Simulation summary

r2SCAN run on Cu3NbTe4 (I-42m) finished: Voigt–Reuss–Hill shear modulus = 12.94 GPa, aggregate Young's modulus Y (VRH) = 36.11 GPa, elastic modulus C11 = 71.55 GPa, elastic modulus C12 = 51.79 GPa, elastic modulus C13 = 50.08 GPa, elastic modulus C33 = 70.80 GPa